Calculations on potassium magnesium beryllium arsenide (K$_2$MgBeAs$_2$) (Ibam, orthorhombic) with r²SCAN shifted to the HSE06 gap yield a long-wavelength limit of the optical refractive index n$_∞$ of 2.61, an electronic dielectric constant of 6.79, a refractive index at 589 nm of 3.00, a birefringence in the long-wavelength limit of 0.102, an optical birefringence at 589 nm of 0.227 and an E$_{onset}$ (direct absorption, α = 1/μm) of 2.10 eV.
Calculations on Cl$_5$K$_2$OW (I4mm, tetragonal) with r²SCAN+U+rVV10 shifted to the HSE06 gap yield a n$_{⊥c}$ (λ = 589 nm) of 1.93 and a refractive index for 589 nm light polarised parallel to the c-axis of 1.98.
Calculations on thallium nickel sulfide (TlNi$_2$S$_3$) (R$\bar{3}$m, rhombohedral) with r²SCAN shifted to the HSE06 gap yield a n$_{⊥c}$ (λ = 589 nm) of 4.33 and a refractive index for 589 nm light polarised parallel to the c-axis of 4.42.
Calculations on thulium nickel boride (Tm$_2$Ni$_3$B$_6$) (Cmmm, orthorhombic) with r2SCAN yield a stiffness coefficient c$_{11}$ of 376 GPa, a stiffness coefficient c$_{12}$ of 122 GPa, a stiffness coefficient c$_{13}$ of 112 GPa, a stiffness coefficient c$_{22}$ of 435 GPa, a stiffness coefficient c$_{23}$ of 93.2 GPa and a stiffness coefficient c$_{33}$ of 372 GPa.
Calculations on the La-Au-Zn compound La$_4$Au$_3$Zn (Pmm2, orthorhombic) with r2SCAN yield a stiffness coefficient c$_{44}$ of 25.8 GPa, a stiffness coefficient c$_{55}$ of 3.8 GPa and a stiffness coefficient c$_{66}$ of 28.8 GPa.
Calculations on scandium chromium boride (Sc$_2$CrB$_6$) (Pbam, orthorhombic) with r2SCAN yield an Im ε$_{inter}$ at ħω = 0.5 eV of 40, an Im ε$_{inter}$ at ħω = 0.75 eV of 22, an Im ε$_{inter}$ at ħω = 1 eV of 23, an Im ε$_{inter}$ at ħω = 1.25 eV of 22, an Im ε$_{inter}$ at ħω = 1.5 eV of 19 and an Im ε$_{inter}$ at ħω = 2 eV of 16.
Calculations on potassium mercury neptunium oxide (K$_3$HgNp$_2$O$_9$) (P$\bar{3}$m1, trigonal) with HSE06 yield a maximum absolute local magnetic moment on Np (atomic-sphere integration) of 0.98 μB.
With r2SCAN, we obtain for strontium tantalum oxide (Sr$_2$Ta$_5$O$_9$) (P4/mmm, tetragonal) a tantalum 5d occupation number per atom of 3.2, a Ta 5d-band center vs. E$_F$ (occupied states) of -4.61 eV, an oxygen 2p occupation number per atom of 5.0 and an O 2p-band center vs. E$_F$ (occupied states) of -6.70 eV.
With r²SCAN+U shifted to the HSE06 gap, we obtain for iron titanium oxide (Fe$_2$Ti$_2$O$_7$) (C2/m, monoclinic) a long-wavelength limit of the optical refractive index n$_∞$ of 2.13, an electronic dielectric constant of 4.53, a refractive index at 589 nm of 2.21, a birefringence in the long-wavelength limit of 0.103, an optical birefringence at 589 nm of 0.119 and a V-number of 18.
With r2SCAN, we obtain for Ag$_3$F$_7$Ge (Cm, monoclinic) a valence-band separation E$_{v1}$ − E$_{v2}$ of 0.21 eV.
With r2SCAN, we obtain for Ru$_2$Sb$_3$Te (Pm, monoclinic) a maximum spin moment within an atomic sphere of 0.46 μB.
With r2SCAN, we obtain for calcium gold germanide (Ca$_2$Au$_6$Ge) (Fm$\bar{3}$m, cubic) an Im ε$_{inter}$ at ħω = 3 eV of 4.0 and an Im ε$_{inter}$ at ħω = 5 eV of 4.5.
With r2SCAN, we obtain for zirconium iridium germanide (Zr$_4$Ir$_7$Ge$_6$) (Im$\bar{3}$m, cubic) a bulk modulus K of 214 GPa.
With r2SCAN, we obtain for SrPdPt (Imma) an atomic volume of 20.0 Å^3/atom.
Calculations on the Co-Ni-Cu compound CoNiCu (P4/nmm, tetragonal) with r2SCAN yield an electric field gradient V$_{zz}$ at Co of 1.19 ×10²¹ V/m², an EFG asymmetry parameter η at the Co site of 0.00, an abs(C$_Q$) for Co of 12.0 MHz, a max. NQR freq. (Co) of 2.58 MHz, an electric field gradient V$_{zz}$ at Ni of -0.59 ×10²¹ V/m² and an EFG asymmetry parameter η at the Ni site of 0.00.
Calculations on titanium iron telluride (Ti$_6$FeTe$_2$) (P$\bar{6}$2m, hexagonal) with r2SCAN yield a magnetic moment at the Fe site of 1.65 μB.